Simulation summary

compound, case, functional, remark, result
CoSi2(001)/Si0.5Ge0.5(001) interface with Pt substituted for Co, 1.62×10¹⁴ per cm², r2SCAN, the contact is strongly strained; an idealized interface; this method failed its lab check, "energy relative to the main interface site (in place of Si, in the interior of Si0.5Ge0.5) 1.91 eV; energy relative to the main interface site (in place of Ge, in the interior of Si0.5Ge0.5) 1.87 eV; energy relative to the main interface site (as an interstitial, in the interface) 0.16 eV; energy relative to the main interface site (in place of Co, in the third atomic layer of CoSi2) 0.00 eV; energy relative to the main interface site (in place of Co, in the interior of CoSi2) -0.21 eV"
sodium interstitial at the interface between SiO2 and the Si0.5Ge0.5(001) substrate, 1.62×10¹⁴ per cm², r2SCAN, a nearly equal site gives another shift; energies inside the insulator are largely the cost of charging the slab; a lone dopant may differ; an idealized interface; this method failed its lab check, "energy relative to the main interface site (as an interstitial, in the interior of Si0.5Ge0.5) 1.95 eV; energy relative to the main interface site (as an interstitial, in the interface) 0.00 eV; energy relative to the main interface site (as an interstitial, in the interior of SiO2) 1.08 eV"
Bi in place of As at the interface of Al0.5Ga0.5As on GaAs(001), 1.56×10¹⁴ per cm², r2SCAN, -, "energy relative to the main interface site (in place of As, in the interior of GaAs) 0.00 eV; energy relative to the main interface site (in place of As, in the seventh atomic layer of GaAs) 0.00 eV; energy relative to the main interface site (in place of As, in the third atomic layer of GaAs) 0.00 eV; energy relative to the main interface site (in place of As, in the first atomic layer of GaAs) 0.09 eV; energy relative to the main interface site (in place of As, in the second atomic layer of Al0.5Ga0.5As) 0.19 eV; energy relative to the main interface site (in place of As, in the interior of Al0.5Ga0.5As) 0.19 eV"
Sc in place of Mo at the interface of MoSi2(110) on Si(001), 1.12×10¹⁴ per cm², r2SCAN, another sort of site lies lower; a nearly equal site gives another shift; an idealized interface; this method failed its lab check, "energy relative to the main interface site (as an interstitial, in the interior of Si) 2.12 eV; energy relative to the main interface site (in place of Si, in the first atomic layer of MoSi2) -1.37 eV; energy relative to the main interface site (in place of Mo, in the second atomic layer of MoSi2) 0.00 eV; energy relative to the main interface site (in place of Mo, in the interior of MoSi2) 1.05 eV"
substitutional Sc impurity (Ga or In site) at the In0.25Ga0.75As/GaAs(001) interface, 1.56×10¹⁴ per cm², r2SCAN, -, "energy relative to the main interface site (in place of Ga, in the interior of GaAs) 0.28 eV; energy relative to the main interface site (in place of Ga, in the seventh atomic layer of GaAs) 0.28 eV; energy relative to the main interface site (in place of Ga, in the third atomic layer of GaAs) 0.24 eV; energy relative to the main interface site (in place of Ga, in the first atomic layer of GaAs) 0.20 eV; energy relative to the main interface site (in place of In, in the second atomic layer of In0.25Ga0.75As) 0.30 eV; energy relative to the main interface site (in place of Ga, in the second atomic layer of In0.25Ga0.75As) 0.00 eV"
"Cl as an interstitial at the interface of SiO2 on Si(001), rough model", 1.69×10¹⁴ per cm², r2SCAN, another sort of site lies lower; energies inside the insulator are largely the cost of charging the slab; a lone dopant may differ; an idealized interface; this method failed its lab check, "energy relative to the main interface site (as an interstitial, in the interior of Si) 2.52 eV; energy relative to the main interface site (as an interstitial, in the interface) 0.00 eV; energy relative to the main interface site (in place of O, in the interface) -0.55 eV; energy relative to the main interface site (as an interstitial, in the interior of SiO2) 1.09 eV; energy relative to the main interface site (in place of O, in the interior of SiO2) 0.68 eV"
"Sb in place of Si at the interface of CoSi2(001) on Si(001), with half a plane of Co", 1.69×10¹⁴ per cm², HSE06, the contact is strongly strained; an idealized interface; the same calculation in r2SCAN failed its lab check, "energy relative to the main interface site (in place of Si, in the interior of Si) 1.03 eV; energy relative to the main interface site (in place of Si, in the third atomic layer of Si) 0.41 eV; energy relative to the main interface site (in place of Si, in the first atomic layer of Si) 0.20 eV; energy relative to the main interface site (in place of Si, in the second atomic layer of CoSi2) 0.00 eV; energy relative to the main interface site (in place of Si, in the interior of CoSi2) 1.18 eV"
AlN/GaN(0001) heterostructure with an interfacial N atom replaced by P, 2.85×10¹⁴ per cm², HSE06, -, "energy relative to the main interface site (in place of N, in the interior of GaN) 0.00 eV; energy relative to the main interface site (in place of N, in the fourth atomic layer of GaN) 0.00 eV; energy relative to the main interface site (in place of N, in the second atomic layer of GaN) 0.00 eV; energy relative to the main interface site (in place of N, in the interior of AlN) 1.36 eV"
interfacial Cl_i in Si0.5Ge0.5/Si(001), 1.69×10¹⁴ per cm², r2SCAN, the alloy is an ordered stand-in, "energy relative to the main interface site (as an interstitial, in the interior of Si) 0.09 eV; energy relative to the main interface site (as an interstitial, in the interface) 0.00 eV; energy relative to the main interface site (as an interstitial, in the interior of Si0.5Ge0.5) 0.02 eV"
AlAs/GaAs(001) heterostructure with an interfacial As atom replaced by N, 1.56×10¹⁴ per cm², HSE06, -, "energy relative to the main interface site (in place of As, in the interior of GaAs) 1.21 eV; energy relative to the main interface site (in place of As, in the second atomic layer of AlAs) 0.00 eV; energy relative to the main interface site (in place of As, in the interior of AlAs) 0.02 eV"
Si/Si0.75Ge0.25(001) heterojunction with Li incorporated interstitially at the interface, 1.66×10¹⁴ per cm², HSE06, the alloy is an ordered stand-in, "energy relative to the main interface site (as an interstitial, in the interior of Si0.75Ge0.25) -0.01 eV; energy relative to the main interface site (as an interstitial, in the interface) 0.00 eV; energy relative to the main interface site (as an interstitial, in the interior of Si) 0.06 eV"
Ga_Ge or Ga_Si at the Ge/Si0.25Ge0.75(001) heterointerface, 1.59×10¹⁴ per cm², r2SCAN, the alloy is an ordered stand-in, "energy relative to the main interface site (in place of Ge, in the interior of Si0.25Ge0.75) 0.12 eV; energy relative to the main interface site (in place of Si, in the interior of Si0.25Ge0.75) 0.11 eV; energy relative to the main interface site (in place of Si, in the sixth atomic layer of Si0.25Ge0.75) 0.10 eV; energy relative to the main interface site (in place of Ge, in the third atomic layer of Si0.25Ge0.75) 0.09 eV; energy relative to the main interface site (in place of Ge, in the second atomic layer of Si0.25Ge0.75) 0.08 eV; energy relative to the main interface site (in place of Ge, in the first atomic layer of Si0.25Ge0.75) 0.07 eV"
Si(001)/NiSi(010) heterointerface with Sn atoms occupying Si sites, 1.69×10¹⁴ per cm², r2SCAN, an idealized interface; this method failed its lab check, "energy relative to the main interface site (in place of Si, in the interior of Si) 0.43 eV; energy relative to the main interface site (in place of Si, in the seventh atomic layer of Si) 0.42 eV; energy relative to the main interface site (in place of Si, in the third atomic layer of Si) 0.32 eV; energy relative to the main interface site (in place of Si, in the second atomic layer of Si) 0.25 eV; energy relative to the main interface site (in place of Si, in the first atomic layer of Si) 0.00 eV; energy relative to the main interface site (in place of Si, in the interior of NiSi) 0.86 eV"
Si(111)/Er3Si5(0001) heterointerface with In atoms occupying Si sites, 1.3×10¹⁴ per cm², r2SCAN, an idealized interface; this method failed its lab check, "energy relative to the main interface site (in place of Si, in the interior of Si) 1.00 eV; energy relative to the main interface site (in place of Si, in the sixth atomic layer of Si) 0.86 eV; energy relative to the main interface site (in place of Si, in the third atomic layer of Si) 0.59 eV; energy relative to the main interface site (in place of Si, in the second atomic layer of Si) 0.00 eV; energy relative to the main interface site (in place of Si, in the first atomic layer of Si) 0.18 eV; energy relative to the main interface site (in place of Si, in the second atomic layer of Er3Si5) 0.12 eV"
copper interstitial at the interface between Al0.5Ga0.5As and the GaAs(001) substrate, 1.56×10¹⁴ per cm², r2SCAN, -, "energy relative to the main interface site (as an interstitial, in the interior of GaAs) 0.23 eV; energy relative to the main interface site (as an interstitial, in the interface) 0.00 eV; energy relative to the main interface site (as an interstitial, in the interior of Al0.5Ga0.5As) -0.01 eV"
Ni substituting for Mo at the MoSi2(110)/Si(001) interface, 1.12×10¹⁴ per cm², r2SCAN, another sort of site lies lower; an idealized interface; this method failed its lab check, "energy relative to the main interface site (as an interstitial, in the interior of Si) 0.93 eV; energy relative to the main interface site (as an interstitial, in the interface) -0.75 eV; energy relative to the main interface site (in place of Mo, in the second atomic layer of MoSi2) 0.00 eV; energy relative to the main interface site (in place of Mo, in the interior of MoSi2) 1.21 eV"
"B segregated at the SiO2/Si(001) interface on the Si site, abrupt interface model", 1.69×10¹⁴ per cm², HSE06, energies inside the insulator are largely the cost of charging the slab; an idealized interface; this method failed its lab check, "energy relative to the main interface site (in place of Si, in the interior of Si) 0.25 eV; energy relative to the main interface site (in place of Si, in the second atomic layer of Si) 0.00 eV"
aluminum replacing silicon at the interface between type-B NiSi2(111) and Si(111), 1.95×10¹⁴ per cm², HSE06, an idealized interface; the same calculation in r2SCAN failed its lab check, "energy relative to the main interface site (in place of Si, in the interior of Si) 1.73 eV; energy relative to the main interface site (in place of Si, in the third atomic layer of Si) 1.65 eV; energy relative to the main interface site (in place of Si, in the third atomic layer of NiSi2) 0.00 eV; energy relative to the main interface site (in place of Si, in the interior of NiSi2) -0.51 eV"
substitutional Cd impurity (Al or Ga site) at the Al0.25Ga0.75N/GaN(0001) interface, 2.85×10¹⁴ per cm², r2SCAN, -, "energy relative to the main interface site (in place of Ga, in the interior of Al0.25Ga0.75N) 0.01 eV"
Si/Si0.75Ge0.25(001) heterostructure with Te replacing an interfacial Ge or Si atom, 1.66×10¹⁴ per cm², HSE06, the alloy is an ordered stand-in, "energy relative to the main interface site (in place of Si, in the interior of Si0.75Ge0.25) 0.07 eV; energy relative to the main interface site (in place of Si, in the second atomic layer of Si0.75Ge0.25) 0.00 eV; energy relative to the main interface site (in place of Si, in the second atomic layer of Si) 0.00 eV; energy relative to the main interface site (in place of Si, in the interior of Si) 0.01 eV"
NiSi2(111)/Si(111) interface (type B) with interstitial O, 1.95×10¹⁴ per cm², r2SCAN, an idealized interface; this method failed its lab check, "energy relative to the main interface site (as an interstitial, in the interior of Si) -0.11 eV; energy relative to the main interface site (as an interstitial, in the interface) 0.00 eV; energy relative to the main interface site (as an interstitial, in the interior of NiSi2) 1.40 eV"
Cu interstitial at the interface between Ge and the Si(111) substrate, 1.95×10¹⁴ per cm², HSE06, another sort of site lies lower, "energy relative to the main interface site (as an interstitial, in the interior of Si) -0.01 eV; energy relative to the main interface site (as an interstitial, in the interface) 0.00 eV; energy relative to the main interface site (in place of Ge, in the second atomic layer of Ge) -0.23 eV; energy relative to the main interface site (as an interstitial, in the interior of Ge) 0.44 eV"
Si(001)/NiSi(212) heterointerface with In atoms occupying Si sites, 1.69×10¹⁴ per cm², r2SCAN, the contact is strongly strained; an idealized interface; this method failed its lab check, "energy relative to the main interface site (in place of Si, in the interior of NiSi) 0.90 eV"
substitutional Fe impurity (Al or Ga site) at the Al0.25Ga0.75As/GaAs(001) interface, 1.56×10¹⁴ per cm², r2SCAN, -, "energy relative to the main interface site (in place of Ga, in the interior of GaAs) 0.00 eV; energy relative to the main interface site (in place of Ga, in the seventh atomic layer of GaAs) 0.00 eV; energy relative to the main interface site (in place of Ga, in the third atomic layer of GaAs) 0.01 eV; energy relative to the main interface site (in place of Ga, in the first atomic layer of GaAs) 0.00 eV; energy relative to the main interface site (in place of Al, in the second atomic layer of Al0.25Ga0.75As) 0.01 eV; energy relative to the main interface site (in place of Ga, in the second atomic layer of Al0.25Ga0.75As) 0.00 eV"
O as an interstitial at the interface of PtSi(001) on Si(001), 0.84×10¹⁴ per cm², r2SCAN, another sort of site lies lower; an idealized interface; this method failed its lab check, "energy relative to the main interface site (as an interstitial, in the interior of Si) 1.22 eV; energy relative to the main interface site (as an interstitial, in the interface) 0.00 eV; energy relative to the main interface site (as an interstitial, in the interior of PtSi) 2.79 eV; energy relative to the main interface site (in place of Pt, in the interior of PtSi) 1.70 eV"
O in place of N at the interface of Al0.25Ga0.75N on GaN(0001), 2.85×10¹⁴ per cm², r2SCAN, -, "energy relative to the main interface site (in place of N, in the interior of GaN) -0.03 eV; energy relative to the main interface site (in place of N, in the sixth atomic layer of GaN) -0.01 eV; energy relative to the main interface site (in place of N, in the fourth atomic layer of GaN) 0.00 eV; energy relative to the main interface site (in place of N, in the second atomic layer of GaN) 0.01 eV; energy relative to the main interface site (in place of N, in the first atomic layer of Al0.25Ga0.75N) 0.02 eV; energy relative to the main interface site (in place of N, in the interior of Al0.25Ga0.75N) -0.01 eV"
substitutional Pb on Ge or Si sites at the Si0.5Ge0.5/Si(110) interface, 1.19×10¹⁴ per cm², r2SCAN, the alloy is an ordered stand-in, "energy relative to the main interface site (in place of Si, in the interior of Si) 0.01 eV; energy relative to the main interface site (in place of Si, in the fifth atomic layer of Si) 0.01 eV; energy relative to the main interface site (in place of Si, in the third atomic layer of Si) 0.00 eV; energy relative to the main interface site (in place of Si, in the second atomic layer of Si) 0.01 eV; energy relative to the main interface site (in place of Si, in the first atomic layer of Si) 0.00 eV; energy relative to the main interface site (in place of Si, in the second atomic layer of Si0.5Ge0.5) 0.02 eV"
B substituting for Si at the TiN(111)/4H-SiC(0001) interface, 3.05×10¹⁴ per cm², r2SCAN, an idealized interface; this method failed its lab check on Si and Ge, "energy relative to the main interface site (in place of Si, in the interior of 4H-SiC) 0.42 eV; energy relative to the main interface site (in place of Si, in the fifth atomic layer of 4H-SiC) 0.34 eV; energy relative to the main interface site (in place of Si, in the third atomic layer of 4H-SiC) 0.28 eV; energy relative to the main interface site (in place of Si, in the first atomic layer of 4H-SiC) 0.00 eV"
interfacial Ga_Ge or Ga_Si defect in the Ge/Si(001) heterostructure, 1.69×10¹⁴ per cm², r2SCAN, -, "energy relative to the main interface site (in place of Ge, in the second atomic layer of Ge) 0.00 eV; energy relative to the main interface site (in place of Ge, in the interior of Ge) -0.11 eV"
Ga in place of Si at the interface of C54-TiSi2(111) on Si(001), 1.12×10¹⁴ per cm², HSE06, an idealized interface; the same calculation in r2SCAN failed its lab check, "energy relative to the main interface site (in place of Si, in the interior of Si) 1.18 eV; energy relative to the main interface site (in place of Si, in the third atomic layer of Si) 0.37 eV; energy relative to the main interface site (in place of Si, in the second atomic layer of Si) 0.06 eV; energy relative to the main interface site (in place of Si, in the first atomic layer of Si) 0.00 eV; energy relative to the main interface site (in place of Si, in the interior of C54-TiSi2) 0.80 eV"
TiN(001)/InP(001) interface with O substituted for P, 1.43×10¹⁴ per cm², r2SCAN, a nearly equal site gives another shift; a lone dopant may differ; an idealized interface; this method failed its lab check on Si and Ge, "energy relative to the main interface site (in place of P, in the interior of InP) 1.37 eV; energy relative to the main interface site (in place of P, in the seventh atomic layer of InP) 1.25 eV; energy relative to the main interface site (in place of P, in the third atomic layer of InP) 0.65 eV; energy relative to the main interface site (in place of P, in the first atomic layer of InP) 0.00 eV"
interfacial Tl_Ge or Tl_Si defect in the Ge/Si(110) heterostructure, 1.59×10¹⁴ per cm², r2SCAN, -, "energy relative to the main interface site (in place of Ge, in the second atomic layer of Ge) 0.00 eV; energy relative to the main interface site (in place of Ge, in the interior of Ge) -0.04 eV"